amorphous SiO2 with 4.1 OH per nm², reaction O-H* + MoO2Br2 → O-MoO2Br* + HBr at a full inhibitor layer of bis(dimethylamino)dimethylsilane (bound by SiMe2(NMe2)2 + H* → SiC4H12N* + C2H7N; 2.1 per nm²), 1.45 nm² cell, gas at 10 Pa | transition-state theory on HSE06-D3(BJ)//r²SCAN+rVV10 (remark: not checked against measurements; an unconfirmed saddle; one patch of a glass that a learned potential made; the slab has a lower form; with estimated vibrations) | log10 of the net rate per site in s⁻¹, ignoring competing reactions (250 °C) -1.0 | log10 of the net rate per site in s⁻¹, ignoring competing reactions (400 °C) -1.1 | log10 of the net rate per site in s⁻¹, ignoring competing reactions (550 °C) -1.0